Relaxed structures from a DFT study of a neutral Bi atom on As's site in clean GaAs(001)-β2(2×4)

They can include metastable forms and reference structures, such as a clean host or a free molecule. Learned potentials proposed many of the starting structures, and made any amorphous part.

A slab (As87BiGa76H24), relaxed in r2SCAN+rVV10 with the first 56 atoms held:
188
Lattice="15.9741 0 0 0 15.9741 0 0 0 27.5" pbc="T T F"
H 0.833 0 6
H 3.16 0 6
H 7.154 0 6
H 8.82 0 6
H 11.147 0 6
H 15.141 0 6
H 3.16 3.994 6
H 4.827 3.994 6
H 7.154 3.994 6
H 11.147 3.994 6
H 12.814 3.994 6
H 15.141 3.994 6
H 0.833 7.987 6
H 3.16 7.987 6
H 7.154 7.987 6
H 8.82 7.987 6
H 11.147 7.987 6
H 15.141 7.987 6
H 3.16 11.981 6
H 4.827 11.981 6
H 7.154 11.981 6
H 11.147 11.981 6
H 12.814 11.981 6
H 15.141 11.981 6
As 1.997 0 6.994
As 5.99 0 6.994
As 9.984 0 6.994
As 13.977 0 6.994
As 1.997 3.994 6.994
As 5.99 3.994 6.994
As 9.984 3.994 6.994
As 13.977 3.994 6.994
As 1.997 7.987 6.994
As 5.99 7.987 6.994
As 9.984 7.987 6.994
As 13.977 7.987 6.994
As 1.997 11.981 6.994
As 5.99 11.981 6.994
As 9.984 11.981 6.994
As 13.977 11.981 6.994
Ga 1.997 1.997 8.406
Ga 5.99 1.997 8.406
Ga 9.984 1.997 8.406
Ga 13.977 1.997 8.406
Ga 1.997 5.99 8.406
Ga 5.99 5.99 8.406
Ga 9.984 5.99 8.406
Ga 13.977 5.99 8.406
Ga 1.997 9.984 8.406
Ga 5.99 9.984 8.406
Ga 9.984 9.984 8.406
Ga 13.977 9.984 8.406
Ga 1.997 13.977 8.406
Ga 5.99 13.977 8.406
Ga 9.984 13.977 8.406
Ga 13.977 13.977 8.406
As 12.013 1.929 9.81
As 0.021 2.024 9.829
As 4.007 1.96 9.834
As 8 2.002 9.817
As 0.021 5.961 9.818
As 4.014 6.03 9.814
As 7.99 5.982 9.795
As 12.012 6.06 9.799
As 4.008 9.944 9.833
As 12.001 9.94 9.829
As 0.019 10.008 9.828
As 8.015 10.01 9.837
As 8.005 13.943 9.814
As 0.02 13.951 9.817
As 4.016 14.019 9.813
As 11.999 14.021 9.817
Ga 12.174 4 11.089
Ga 4.011 4.009 11.2
Ga 7.97 4.006 11.185
Ga 0.049 7.978 11.23
Ga 8.047 7.976 11.238
Ga 4.038 11.995 11.194
Ga 12.038 11.987 11.185
Ga 8.043 15.949 11.231
Ga 0.049 15.968 11.228
Ga 0.124 3.999 11.257
Ga 4.089 7.973 11.287
Ga 12.091 7.988 11.308
Ga 0.099 11.985 11.25
Ga 8.104 11.992 11.264
Ga 4.09 15.962 11.285
Ga 12.093 15.96 11.304
As 6.007 3.992 12.61
As 14.08 4.013 12.609
As 6.055 11.98 12.602
As 14.039 11.999 12.604
As 2.075 4.028 12.671
Bi 10.106 4.035 12.697
As 2.058 7.956 12.667
As 6.08 7.987 12.695
As 10.051 7.993 12.687
As 14.073 7.972 12.72
As 2.075 12.014 12.654
As 10.096 12.011 12.66
As 2.059 15.943 12.664
As 10.049 15.886 12.673
As 6.08 15.966 12.694
As 14.074 15.952 12.717
Ga 2.094 2.008 14.015
Ga 14.046 2.038 14.043
Ga 2.095 10.001 14.009
Ga 10.035 10.022 14.026
Ga 14.049 10.035 14.047
Ga 10.025 1.85 14.13
Ga 6.064 2.022 14.06
Ga 14.051 5.947 14.12
Ga 6.068 5.959 14.06
Ga 6.065 10.02 14.062
Ga 6.067 13.936 14.061
Ga 14.051 13.924 14.118
Ga 2.006 13.961 14.143
Ga 2.004 5.979 14.155
Ga 10.128 13.931 14.162
Ga 10.142 6.128 14.296
As 0.115 2.046 15.395
As 12.033 1.996 15.442
As 0.118 10.039 15.393
As 12.016 10.017 15.41
As 4.066 2.042 15.461
As 8.032 2.024 15.509
As 4.067 5.939 15.477
As 8.041 5.956 15.523
As 4.065 10.035 15.458
As 8.059 10.047 15.47
As 4.065 13.921 15.473
As 8.064 13.908 15.485
As 0.005 5.961 15.634
As 0.01 13.947 15.623
As 12.13 13.946 15.641
As 12.165 5.99 15.696
Ga 4.05 7.992 16.771
Ga 8.052 8.012 16.8
Ga 4.054 15.971 16.77
Ga 8.056 15.95 16.801
Ga 12.331 0.097 16.908
Ga 15.813 0.122 16.852
Ga 12.325 8.132 16.912
Ga 15.807 8.12 16.855
Ga 12.214 3.861 17.025
Ga 15.89 3.872 17.01
Ga 4.117 3.987 16.981
Ga 8.015 3.987 17.007
Ga 12.223 11.859 17.008
Ga 15.895 11.869 17.004
Ga 4.115 11.975 16.984
Ga 8.007 11.974 17.005
As 1.97 0.011 18.118
As 10.164 0.005 18.134
As 1.965 8.004 18.12
As 6.044 8.007 18.13
As 10.159 8.01 18.134
As 6.047 15.957 18.13
As 2.081 3.981 18.421
As 10.052 3.979 18.444
As 2.08 11.97 18.424
As 10.051 11.968 18.436
As 14.092 0.698 18.504
As 14.062 3.226 18.535
As 6.057 3.983 18.538
As 14.084 8.731 18.498
As 14.063 11.253 18.532
As 6.053 11.97 18.543
Ga 9.444 1.847 19.508
Ga 2.674 1.853 19.499
Ga 2.654 6.131 19.47
Ga 9.462 6.135 19.479
Ga 2.669 9.843 19.504
Ga 9.439 9.846 19.513
Ga 2.652 14.117 19.478
Ga 9.46 14.113 19.485
Ga 6.051 1.774 19.777
Ga 6.05 6.198 19.76
Ga 6.04 9.774 19.795
Ga 6.04 14.173 19.779
As 4.11 1.239 21.296
As 7.99 1.236 21.294
As 4.102 6.72 21.272
As 7.997 6.72 21.27
As 4.098 9.227 21.307
As 7.988 9.227 21.298
As 4.092 14.705 21.286
As 7.997 14.702 21.276

A slab (As87BiGa76H24), relaxed in r2SCAN+rVV10 with the first 56 atoms held:
188
Lattice="15.9741 0 0 0 15.9741 0 0 0 27.5" pbc="T T F"
H 0.833 0 6
H 3.16 0 6
H 7.154 0 6
H 8.82 0 6
H 11.147 0 6
H 15.141 0 6
H 3.16 3.994 6
H 4.827 3.994 6
H 7.154 3.994 6
H 11.147 3.994 6
H 12.814 3.994 6
H 15.141 3.994 6
H 0.833 7.987 6
H 3.16 7.987 6
H 7.154 7.987 6
H 8.82 7.987 6
H 11.147 7.987 6
H 15.141 7.987 6
H 3.16 11.981 6
H 4.827 11.981 6
H 7.154 11.981 6
H 11.147 11.981 6
H 12.814 11.981 6
H 15.141 11.981 6
As 1.997 0 6.994
As 5.99 0 6.994
As 9.984 0 6.994
As 13.977 0 6.994
As 1.997 3.994 6.994
As 5.99 3.994 6.994
As 9.984 3.994 6.994
As 13.977 3.994 6.994
As 1.997 7.987 6.994
As 5.99 7.987 6.994
As 9.984 7.987 6.994
As 13.977 7.987 6.994
As 1.997 11.981 6.994
As 5.99 11.981 6.994
As 9.984 11.981 6.994
As 13.977 11.981 6.994
Ga 1.997 1.997 8.406
Ga 5.99 1.997 8.406
Ga 9.984 1.997 8.406
Ga 13.977 1.997 8.406
Ga 1.997 5.99 8.406
Ga 5.99 5.99 8.406
Ga 9.984 5.99 8.406
Ga 13.977 5.99 8.406
Ga 1.997 9.984 8.406
Ga 5.99 9.984 8.406
Ga 9.984 9.984 8.406
Ga 13.977 9.984 8.406
Ga 1.997 13.977 8.406
Ga 5.99 13.977 8.406
Ga 9.984 13.977 8.406
Ga 13.977 13.977 8.406
As 0.02 2.019 9.828
As 4.008 1.957 9.833
As 8.014 2.024 9.834
As 12.002 1.952 9.828
As 0.031 5.942 9.801
As 4.016 6.035 9.815
As 8.003 5.962 9.814
As 11.987 6.015 9.799
As 4.009 9.941 9.834
As 0.031 10.028 9.811
As 8.012 10.009 9.834
As 11.988 9.961 9.81
As 8.004 13.948 9.813
As 0.02 13.953 9.817
As 4.015 14.02 9.813
As 12 14.025 9.817
Ga 0.176 7.98 11.146
Ga 4.038 4.009 11.192
Ga 12.035 3.994 11.193
Ga 8.024 7.972 11.228
Ga 11.964 7.982 11.222
Ga 4.039 11.994 11.191
Ga 12.034 11.995 11.192
Ga 0.049 15.967 11.233
Ga 8.05 15.959 11.224
Ga 0.103 3.991 11.26
Ga 8.101 4.007 11.259
Ga 4.116 7.974 11.294
Ga 0.104 11.992 11.259
Ga 8.1 11.993 11.258
Ga 4.091 15.961 11.288
Ga 12.091 15.969 11.297
As 6.053 3.992 12.601
As 14.04 3.963 12.612
As 6.053 11.98 12.6
As 14.04 12.05 12.609
As 2.078 4.021 12.66
As 10.091 4.021 12.66
As 2.099 7.953 12.67
As 6.085 7.983 12.704
As 10.006 7.953 12.674
As 2.08 12.018 12.657
As 10.089 12.017 12.658
As 2.059 15.942 12.668
As 10.051 15.941 12.668
As 6.085 15.97 12.691
As 14.072 15.956 12.716
Bi 14.078 7.966 12.776
Ga 2.094 2.008 14.017
Ga 10.037 2.007 14.017
Ga 2.096 10.005 14.01
Ga 10.033 10.005 14.01
Ga 6.065 2.028 14.056
Ga 14.052 2.015 14.055
Ga 6.065 5.948 14.06
Ga 6.064 10.021 14.061
Ga 6.066 13.94 14.056
Ga 14.053 13.955 14.126
Ga 14.051 5.765 14.248
Ga 2.003 5.964 14.151
Ga 10.128 5.963 14.152
Ga 14.05 10.204 14.174
Ga 2.005 13.963 14.152
Ga 10.128 13.962 14.152
As 0.121 2.044 15.407
As 12.01 2.029 15.408
As 0.15 10.068 15.444
As 11.979 10.053 15.445
As 4.069 2.043 15.459
As 8.063 2.053 15.458
As 4.065 5.932 15.476
As 8.067 5.922 15.476
As 4.066 10.035 15.46
As 8.063 10.045 15.459
As 4.066 13.924 15.475
As 8.066 13.914 15.474
As 0.011 13.943 15.636
As 12.122 13.948 15.637
As 0.035 5.92 15.685
As 12.096 5.926 15.686
Ga 4.056 0 16.773
Ga 8.077 0 16.762
Ga 4.054 7.988 16.767
Ga 8.078 7.988 16.756
Ga 12.292 0.113 16.868
Ga 15.817 0.117 16.857
Ga 12.303 8.106 16.865
Ga 15.805 8.11 16.854
Ga 12.195 3.843 17.048
Ga 4.119 3.983 16.983
Ga 8.016 3.982 16.991
Ga 12.192 11.878 17.045
Ga 4.119 11.977 16.983
Ga 8.016 11.977 16.991
Ga 15.914 3.847 17.056
Ga 15.917 11.882 17.054
As 1.976 0.013 18.134
As 6.069 0 18.106
As 10.152 0.013 18.131
As 1.969 8 18.123
As 6.069 7.988 18.098
As 10.159 8 18.12
As 2.101 3.966 18.449
As 14.058 0.683 18.47
As 14.052 3.207 18.546
As 6.066 3.98 18.529
As 10.037 3.967 18.451
As 14.058 8.701 18.469
As 14.052 11.23 18.535
As 2.1 11.979 18.45
As 6.066 11.971 18.529
As 10.038 11.979 18.452
Ga 2.698 1.844 19.519
Ga 9.436 1.845 19.52
Ga 2.668 6.13 19.474
Ga 9.466 6.13 19.474
Ga 2.687 9.839 19.502
Ga 9.447 9.839 19.503
Ga 2.678 14.126 19.493
Ga 9.456 14.125 19.493
Ga 6.068 6.195 19.747
Ga 6.068 1.775 19.773
Ga 6.068 9.763 19.764
Ga 6.068 14.182 19.756
As 4.143 1.235 21.308
As 7.993 1.236 21.309
As 4.127 6.718 21.265
As 8.008 6.717 21.267
As 4.135 9.223 21.288
As 8.001 9.223 21.29
As 4.135 14.706 21.285
As 8.001 14.705 21.287

A slab (As87BiGa76H24), relaxed in r2SCAN+rVV10 with the first 56 atoms held:
188
Lattice="15.9741 0 0 0 15.9741 0 0 0 27.5" pbc="T T F"
H 0.833 0 6
H 3.16 0 6
H 7.154 0 6
H 8.82 0 6
H 11.147 0 6
H 15.141 0 6
H 3.16 3.994 6
H 4.827 3.994 6
H 7.154 3.994 6
H 11.147 3.994 6
H 12.814 3.994 6
H 15.141 3.994 6
H 0.833 7.987 6
H 3.16 7.987 6
H 7.154 7.987 6
H 8.82 7.987 6
H 11.147 7.987 6
H 15.141 7.987 6
H 3.16 11.981 6
H 4.827 11.981 6
H 7.154 11.981 6
H 11.147 11.981 6
H 12.814 11.981 6
H 15.141 11.981 6
As 1.997 0 6.994
As 5.99 0 6.994
As 9.984 0 6.994
As 13.977 0 6.994
As 1.997 3.994 6.994
As 5.99 3.994 6.994
As 9.984 3.994 6.994
As 13.977 3.994 6.994
As 1.997 7.987 6.994
As 5.99 7.987 6.994
As 9.984 7.987 6.994
As 13.977 7.987 6.994
As 1.997 11.981 6.994
As 5.99 11.981 6.994
As 9.984 11.981 6.994
As 13.977 11.981 6.994
Ga 1.997 1.997 8.406
Ga 5.99 1.997 8.406
Ga 9.984 1.997 8.406
Ga 13.977 1.997 8.406
Ga 1.997 5.99 8.406
Ga 5.99 5.99 8.406
Ga 9.984 5.99 8.406
Ga 13.977 5.99 8.406
Ga 1.997 9.984 8.406
Ga 5.99 9.984 8.406
Ga 9.984 9.984 8.406
Ga 13.977 9.984 8.406
Ga 1.997 13.977 8.406
Ga 5.99 13.977 8.406
Ga 9.984 13.977 8.406
Ga 13.977 13.977 8.406
As 11.986 1.925 9.805
As 0.034 2 9.811
As 4.009 1.96 9.835
As 8.013 2.027 9.835
As 0.034 5.985 9.801
As 4.017 6.029 9.815
As 8.004 5.956 9.815
As 11.984 6.065 9.794
As 4.008 9.944 9.834
As 12.002 9.941 9.829
As 0.02 10.007 9.829
As 8.014 10.011 9.834
As 8.005 13.946 9.814
As 0.02 13.95 9.818
As 4.015 14.019 9.813
As 12 14.022 9.817
Ga 11.891 4 11.08
Ga 0.251 3.997 11.163
Ga 4.066 4.008 11.201
Ga 0.053 7.985 11.244
Ga 8.048 7.97 11.222
Ga 4.038 11.995 11.195
Ga 12.039 11.987 11.185
Ga 0.054 15.96 11.242
Ga 8.048 15.96 11.221
Ga 8.077 4.007 11.269
Ga 4.094 7.972 11.287
Ga 12.088 7.989 11.308
Ga 0.1 11.985 11.251
Ga 8.103 11.993 11.261
Ga 4.094 15.962 11.286
Ga 12.087 15.96 11.307
As 6.055 3.992 12.617
Bi 14.035 4.014 12.611
As 6.054 11.98 12.6
As 14.041 11.998 12.603
As 2.126 4.027 12.669
As 10.054 4.027 12.662
As 2.063 7.959 12.672
As 6.085 7.984 12.692
As 10.048 7.958 12.672
As 14.072 8.012 12.73
As 2.076 12.013 12.657
As 10.095 12.012 12.657
As 2.064 15.938 12.67
As 10.047 15.937 12.669
As 14.072 15.908 12.726
As 6.085 15.97 12.692
Ga 2.098 2.005 14.015
Ga 10.037 2.005 14.012
Ga 2.096 10.003 14.018
Ga 10.037 10.002 14.018
Ga 6.066 2.024 14.064
Ga 6.067 5.957 14.063
Ga 6.066 10.018 14.057
Ga 14.052 10.057 14.053
Ga 6.067 13.939 14.056
Ga 14.053 13.899 14.125
Ga 14.052 1.898 14.164
Ga 2.005 5.982 14.156
Ga 10.132 5.979 14.153
Ga 14.053 6.083 14.24
Ga 2.007 13.956 14.152
Ga 10.127 13.956 14.152
As 0.15 2.017 15.442
As 11.982 2.001 15.445
As 0.121 10.037 15.405
As 12.011 10.022 15.407
As 4.069 2.042 15.465
As 8.066 2.053 15.462
As 4.067 5.94 15.48
As 8.07 5.929 15.478
As 4.07 10.035 15.461
As 8.063 10.045 15.459
As 4.068 13.922 15.476
As 8.067 13.912 15.475
As 0.011 13.938 15.635
As 12.123 13.943 15.636
As 0.035 5.983 15.684
As 12.099 5.989 15.686
Ga 4.058 7.993 16.775
Ga 8.078 7.992 16.762
Ga 4.057 15.971 16.775
Ga 8.079 15.972 16.763
Ga 12.279 0.094 16.9
Ga 15.831 0.099 16.888
Ga 12.28 8.129 16.903
Ga 15.829 8.133 16.892
Ga 12.218 3.866 17.015
Ga 15.892 3.87 17.024
Ga 4.12 3.987 16.984
Ga 8.018 3.987 16.991
Ga 12.212 11.86 17.01
Ga 15.898 11.863 17.018
Ga 4.121 11.975 16.986
Ga 8.016 11.975 16.994
As 6.071 -0.001 18.107
As 1.986 8.019 18.146
As 6.071 7.992 18.107
As 10.144 8.019 18.144
As 1.985 15.972 18.147
As 10.145 15.972 18.145
As 2.089 3.981 18.434
As 10.051 3.981 18.437
As 2.093 11.969 18.439
As 10.047 11.969 18.442
As 14.059 0.694 18.478
As 14.053 3.224 18.533
As 6.068 3.983 18.53
As 14.059 8.715 18.487
As 14.053 11.24 18.53
As 6.067 11.97 18.534
Ga 2.69 1.853 19.509
Ga 9.447 1.854 19.511
Ga 2.671 6.133 19.48
Ga 9.465 6.133 19.481
Ga 2.702 9.852 19.524
Ga 9.434 9.853 19.526
Ga 2.681 14.108 19.498
Ga 9.454 14.108 19.499
Ga 6.07 1.776 19.77
Ga 6.07 6.197 19.754
Ga 6.07 9.765 19.776
Ga 6.07 14.183 19.759
As 4.138 1.24 21.298
As 8 1.24 21.301
As 4.13 6.718 21.274
As 8.008 6.717 21.277
As 4.144 9.225 21.31
As 7.994 9.225 21.313
As 4.137 14.707 21.288
As 8.001 14.706 21.291
